Simulation summary

crystal & space group & system & theory & remark & result \\
\hline
Ni3Al & Pm-3m & randomly placed Al atoms on Ni sites, 12.0 per 100 lattice sites, or 16% of the Ni sites, begun with parallel moments & DFT (PBEsol) & any ferromagnetism of this host is weak, and may not be real & approx. Al share of PDOS(E$_F$) 5 %; approx. Ni share of PDOS(E$_F$) 95 % \\
Ta substituting for one Ti atom 0.6 Å beneath the Si/Ti-terminated (131) surface of C54 TiSi$_2$ & - & axes chosen so that a < b < c & rev-vdW-DF2 & - & signed vertical distance of Ta above the clean slab's top atoms -0.65 Å; off-center displacement of Ta 0.04 Å; minimum Ta–Si interatomic distance 2.55 Å; minimum Ta–Ti interatomic distance 3.16 Å; atoms-in-molecules (AIM) charge of tantalum 0.72 e; largest host-lattice atomic displacement u$_{max}$ 0.07 Å \\
As vacancy in the interfacial region between HfO$_2$ and the Ga-terminated GaAs(001) substrate & - & depth 1.8 Å into GaAs from interface 1 (top cation-terminated GaAs(001)/HfO$_2$ interface), bonded to 4 Ga & HSE06 hybrid DFT & one site in one model; the defect moves or rebonds away from this site; this method missed its lab check & isotropic Ga-69 hyperfine coupling constant of the atom with the largest spin density, charge state -4 1064.4 MHz \\
fully dehydroxylated, siloxane-bridged α-quartz SiO$_2$(0001) following uptake of 3.5 HCl/nm² on the clean surface & - & 1.44 nm^2 surface supercell & r2SCAN+rVV10 & a rebuilt layer, which a real surface needn't reach & vacuum-level shift ΔE$_{vac}$ from the unmodified surface, with the slab-interior potential as reference -0.59 eV \\
reaction Rh(C2H4)2(Cp)* → Rh(C2H4)(Cp)* + C2H4* on Rh(211) precovered with 11.2 H per nm² & - & cell cross-section 1.78 nm^2 & optB88-vdW//rev-vdW-DF2 & the same calculation in rev-vdW-DF2 missed its lab check on clean surfaces' barriers; an adsorbate's ring lies on the surface, and has nearly left its metal; an adsorbed state may be short-lived; further bonds break past the saddle & transition-state energy relative to the adsorbed reactant 0.00 eV \\
the gas-phase ligand exchange Ir(Me-amd)(CO)2 + BH3 → IrH(CO)2 + BH2N(C(CH3)(NCH3))(CH3) & - & Me-amd: N,N'-dimethylacetamidinate & transition-state theory with Eckart tunneling on ωB97M-V//ωB97X-D3(BJ) & not checked against measurements; in ωB97M-V at 300 °C it's limited by the products' separation, so only an upper bound; overstated, as the saddle lies below the reactants; the pair may be trapped as a complex & log10 of the reaction efficiency k/k$_{coll}$ at 200 °C in the high-pressure limit -1.9; log10 of the reaction efficiency k/k$_{coll}$ at 300 °C in the high-pressure limit -1.3; log10 of the reaction efficiency k/k$_{coll}$ at 400 °C in the high-pressure limit -0.9 \\
(2×1) Si$_{0.5}$Ge$_{0.5}$(100) with one hydrogen atom chemisorbed on each atom of the surface dimers & - & etch step (*Ge)(*Si)GeH2 + H(g) → (*Ge)GeH3 + *Si• (H• breaking the Ge-Si back bond, from the Ge side; once the site has reacted with 1 H2), at a site with one Ge that starts bonded to H at 1.53, H at 1.54, Si at 2.39 and Ge at 2.43 Å, whose 2.39 Å bond breaks, 1.22 nm² cell & HSE06-D3(BJ)//r2SCAN+rVV10 with a ωB97M-V cluster correction & not checked against measurements; one random arrangement of the alloy & product energy relative to the separated reactants -0.92 eV \\
(10-10)-oriented AlN whose outermost Al atoms each carry one NH$_2$ and whose outermost N atoms each carry one H & - & C atom (in C2H3O2, which has no bond to the surface; bonded to 3 H and C) of reacted acetic acid (split into C2H3O2 (with no bond to the surface) and H (on N)), 1.08 nm⁻² coverage & PBEsol ΔSCF on r2SCAN+rVV10 geometries & its lab check passed, but had no case like this; other products may be lower & C 1s binding energy (referenced to the vacuum level of the adsorbate-free surface, calibrated to one measured line) 289.10 eV \\
transition state of the gas-phase reaction Al(CH3CH(CH3)O)(CH3)2 + Si(OH)3(Si(OH)3) → Al(CH3CH(CH3)O)(Si(OH)3)(CH3) + Si(OH)3(CH3) & - & singlet path, step 2 of 2; second reactant: a molecular model of an oxygen vacancy, which is an Si-Si bond; surface modeled: silica & ωB97X-D3(BJ) & another of the model's groups binds in the highest saddle, which may lie too low & order of the additional aluminum-silicon bond between the two reacting species from Mayer analysis 0.12; net charge of the first reactant fragment from Hirshfeld population analysis -0.13 e \\
monoclinic gallium sesquioxide & - & defect pair of S at the O position and Fe at the Ga position, charge +2, spin 5/2, on the O site with 3 Ga at a mean 1.91 Å and the Ga site with 6 O at a mean 2.00 Å, about C1 symmetry, nucleus: O with 3 Ga at 1.88 to 2.11 Å and 1 Fe at 1.95 Å, 1.95 Å from the atom with the most spin & r2SCAN on HSE06 geometries & - & quadrupolar coupling constant χ of oxygen-17 -2.35 MHz; local spin population from Voronoi analysis 0.154 electrons \\
Al-doped Si$_3$Ge (P-4m2, 0.521% of Si sites substituted, 1.9×10²⁰ cm⁻³) & - & ordered-alloy crystal, periodically repeated neutral dopant, C2v site next to 2 Si and 2 Ge, fixed undoped r2SCAN cell, no spin–orbit coupling & TASK on r2SCAN geometries & not checked against measurements; another form is close in energy, and other methods may prefer it & distance of E$_F$ below the VB edge (undoped host, equal number of holes, jellium countercharge) 0.138 eV \\
gaseous NbBr5 & - & name: niobium pentabromide & binary-encounter-Bethe (BEB) theory on G0W0 levels//ωB97X-D3(BJ) & not checked against measurements & total electron-impact ionization cross section at the peak 26.3 Å²; peak position of the electron-impact ionization cross section 61 eV \\
amorphous SrTiO$_3$ network & - & reaction Ti-O + HCl → Ti-Cl + H-O of one molecule with one Ti-O bond, at one 1.78 Å bond picked for a low product, with the attacked Ti bonded to 4 O, and the leaving O to 1 Ti and 3 Sr at angles of 91°, 107° and 148° to the bond & r2SCAN+rVV10 & a learned potential made the glass; the molecule falls apart with no barrier; the attacked bond doesn't fully break & calculated Γ–Γ gap of the periodic cell in the product configuration 3.37 eV \\
gallium monoarsenide & - & defect pair of Se at the As position and antisite Ga on the As sublattice, charge -1, atom: Ga with 4 Ga at 2.35 to 2.37 Å, part of the defect & PBEsol ΔSCF on r2SCAN geometries & such values missed their lab check, which had only other elements; one k-point can split like atoms by about 0.3 eV & binding-energy shift of the Ga 2p photoemission peak from its position in the defect-free material -1.73 eV \\
monoclinic hafnium(IV) oxide & P2$_1$/c & defect pair of Ta at the Hf position and Ca at the Hf position, charge 0, spin 1/2, about C1 symmetry, nucleus: Hf with 7 O at 2.03 to 2.23 Å, 3.2 Å from the atom with the most spin & HSE06 hybrid DFT & this charge is never the stable one; the isotropic part lacks core polarization & principal component of A(¹⁷⁷Hf) with the smallest absolute value -5.80 MHz; principal component of A(¹⁷⁷Hf) with the second-largest magnitude -5.84 MHz; ¹⁷⁷Hf A-tensor eigenvalue of largest magnitude -6.57 MHz \\
ZnO in the P63mc structure containing 5.9×10²⁰ lanthanum impurities per cubic centimeter on 1.39% of the zinc lattice positions & - & periodically repeated neutral dopants, lattice constants fixed at the undoped r2SCAN values & r2SCAN meta-GGA & not checked against measurements & mean linear eigenstrain of the cell 0.336 %; c-axis lattice strain upon cell relaxation 0.295 %; relative linear expansion perpendicular to c expected on cell optimization 0.356 %; solute lattice expansion coefficient (linear strain per solute number density) 5.72 Å3; calculated band gap change due to dopant-induced lattice strain alone -0.014 eV \\
cubic zinc monosulfide & - & defect pair of a Zn monovacancy and Al at the Zn position, charge -1, Cs symmetry, local vibrational mode: the 2nd highest of 5 found about its light atoms & HSE06 at r2SCAN's lattice & the defect has a further local mode, which wasn't calculated & harmonic vibrational frequency (64-site supercell, single k-point) 421 cm-1 \\
zinc-blende AlP & F-43m & vanadium (V, which isn't a vacancy) on Al's site & HSE06 hybrid DFT & less sure for a partly filled d or f shell; a charge may not be stable; this method missed its lab check & (+1/0) CTL above the VBM 0.09 eV; (+1/0) CTL below the CBM 2.20 eV \\
Cd-alloyed rock-salt MgO containing 1 Cd in place of Mg per 16 formula units & - & relaxed to zero stress in Im-3m, pseudocubic axes chosen a ≤ b ≤ c & r2SCAN+rVV10 & this method missed its lab check & frequency of the a-polarised soft phonon 343 cm-1; soft-mode frequency along the b axis 343 cm-1; soft-mode frequency (E ∥ c) 343 cm-1; fractional soft-mode contribution to ε$_{ion}$ along a 0.34; relative weight of the soft mode in the phonon part of the permittivity (E ∥ b) 0.34; soft-mode share of the c-axis lattice permittivity 0.34 \\
hydrolytic scission of the Si–O linkage of Si(OH)$_3$-OSi(NH$_2$)$_3$, a molecular model of silicon oxynitride, facilitated by H$_3$PO$_4$ in aqueous medium & - & associative pathway, 3 additional explicit waters, etchant concentration 1 mol/L & ωB97M-V/C-PCM//B3LYP-D4 & this method missed its lab check; the change with temperature is unreliable & log10(k$_{Eyring}$/s⁻¹) per bond at 80 °C with 1 mol/L etchant -1.4; log10(k$_{Eyring}$/s⁻¹) per bond at 160 °C with 1 mol/L etchant 0.3 \\
dissociation of adsorbed SiH$_3$N(CH$_3$)$_2$ into adsorbed SiH$_2$N(CH$_3$)$_2$ and adsorbed H on the Si-terminated (011) surface of IrSi (b < a < c setting) precovered with 7.6 Cl per nm² & - & cell cross-section 1.57 nm^2 & RPBE//rev-vdW-DF2 & the layer rearranges into a higher form than its reference, and a lower one may exist; it binds differently on the clean surface; the clean surface's value is doubtful & change in apparent activation energy relative to the clean surface, both measured from the gas phase 2.42 eV \\
indium gallium oxide (amorphous, 2 In per 1 Ga) & - & In atom (with a share of the trapped electrons; neighbours O at 2.10, 2.29, 2.37 and 2.45 Å; H at 2.22 Å; nearest metal Ga at 2.71 Å; 1.76 Å from the defect) at an O vacancy with one H 2.8 Å away (charge -1; as H on metal; the missing O was bonded to 2 In and 2 Ga; the metals nearest to the vacant site are In at 1.8 Å, Ga at 1.9 Å, In at 2.2 Å, Ga at 2.5 Å and Ga at 3.6 Å) & LAK ΔSCF on r2SCAN geometries & not checked against measurements; a learned potential made the glass; metals trap two of the electrons, and in HSE06 such forms are almost never as stable as charge +1; includes a lasting rearrangement of the glass; without the cell's charged background, about 0.2 eV higher per unit of positive charge & In 3d core-level shift (CLS) from the mean In binding energy in the pristine film -0.09 eV \\
reactant complex of the oxygen-transfer reaction Pt(CH$_3$)$_2$(CO) + N$_2$O → PtO(CH$_3$)$_2$(CO) + N$_2$ in the gas phase & - & spin multiplicity 1 & ωB97M-V//ωB97X-D3(BJ) & not checked against measurements & H(298 K) − ΣH(free reactants, 298 K) -32.1 kJ mol⁻¹ \\
Ge(100)-(2×1):H with H–Ge–Ge–H dimers & - & N atom (in C6H18N3Sn; bonded to 2 C and Sn; one of 3 alike) of the adsorbed product of the step Ge-H* + Sn(NMe2)4 → Ge-Sn(NMe2)3* + HNMe2, 0.78 nm⁻² coverage & r2SCAN+rVV10 & the product may have lower forms & N-C bond distance 1.45 Å; N-Sn bond distance 2.03 Å; vertical offset Δz from the highest non-H atom of the pre-adsorption surface 3.9 Å \\
the aqueous cleavage of the B-O bond of BF2-OSi(OH)3 (a cluster model of borosilicate glass) by HO2⁻ (keeping its O-O bond) & - & 3 further explicit waters, etchant at 1 mol/L, associative path & PBE0-D3(BJ)/SMD//B3LYP-D4 & this method missed its lab check; rough, as its top isn't a saddle & Gibbs energy of activation at 25 °C taken as the largest increase from the reactants or any preceding minimum 107.2 kJ mol⁻¹; log10(k$_{Eyring}$/s⁻¹) per bond at 25 °C with 1 mol/L etchant -6.0 \\
4H-SiC (P63mc) at a substitutional In doping level of 7.6×10²⁰/cm³ (1.56% of Si lattice sites) & - & ordered neutral h-site dopants, 4 C neighbors, undoped-host lattice (r2SCAN), site sym. 3m, w/o SOC & HSE06 on r2SCAN geometries & not checked against measurements; another form is close in energy, and other methods may prefer it; its carriers are neither clearly free nor bound; the valence band edge is ill-defined & dopant-induced shift ΔE of the lowest-lying sublevel of the minority-spin valence-band edge -0.157 eV; minority-spin spectral weight of the lowest level of the split valence band edge 56 %; doping-induced shift of the second-lowest level of the split valence band edge (minority spin) 0.385 eV; spectral weight of the second-lowest-energy component of the split valence band maximum in the minority-spin channel 41 % \\
gaseous IF5 & - & name: iodine pentafluoride & binary-encounter-Bethe (BEB) theory on Hartree-Fock orbitals with an ωB97M-V threshold & this method missed its lab check & total electron-impact ionization cross section at the peak 7.80 Å² \\
the aqueous cleavage of the Si-Si bond of Si(SiH3)2F-SiH3 (a cluster model of silicon) by F⁻ with NH4⁺ & - & 3 further explicit waters, etchant at 1 mol/L, its parts already together, associative path & ωB97M-V/SMD//B3LYP-D4 & this method missed its lab check; no saddle was found, so a constrained structure stands in for it & free energy of the second transition state (Si–Si bond breaking) with respect to the isolated reactants at 25 °C 71.4 kJ mol⁻¹ \\
m-zirconium(IV) oxide & - & Cr at the Zr position, charge -1, spin 3/2, about C1 symmetry, nucleus: Zr with 7 O at 2.05 to 2.31 Å, 3.3 Å from the atom with the most spin & HSE06 hybrid DFT & - & local spin population from Voronoi analysis 0.004 electrons; N$_s$↑ − N$_s$↓ in the atom's PAW sphere 0.001 electrons; d-orbital spin population in the atom's PAW sphere 0.003 electrons \\
breaking of the Zr-O bond by HCl(aq) in zirconium silicate modeled as the cluster ZrF$_3$-OSi(OH)$_3$ & - & extra explicit H2O: 3, etchant: 1 mol/L, preassociated, pathway: metal binds incoming ligand first & ωB97M-V/C-PCM//B3LYP-D4 & this method missed its lab check; the metal has fewer neighbors than in many solids, so may react far more easily than its film; the metal may hold too few waters; ωB97M-V's barriers on metals are below measured ones; forms with a further bridge, which can be much lower, were left out & Gibbs energy of activation at 25 °C taken as the largest increase from the reactants or any preceding minimum 37.5 kJ mol⁻¹; log10 of the per-bond transition state theory rate in s⁻¹ at 25 °C with 1 M preformed etchant complex 6.2 \\
amorphous mixed oxide of indium, gallium and zinc in the atomic proportions 1:1:4 & - & interstitial H (charge 0; as H on metal; nearest metals Zn at 1.8 Å, Zn at 2.1 Å, Ga at 2.4 Å, Zn at 2.4 Å and Zn at 2.9 Å) & HSE06 hybrid DFT & not checked against measurements; a learned potential made the glass & ½[ε(q+1/q) − ε(q/q−1)], positive if this form is never stable, counting only the hydride at -1 1.86 eV \\
Si(111)–CH$_3$ & - & one impact of a neutral 50 eV Ar atom, perpendicular incidence, path missing H (2.3 Å above the top) by 1.03 Å and H (2.3 Å above the top) by 1.30 Å, slab temperature 0 K, depth origin at the host's highest atom, increasing downward & r2SCAN molecular dynamics & one trajectory, not a mean & projectile nearest-neighbour distance after 327.4 fs 2.61 Å \\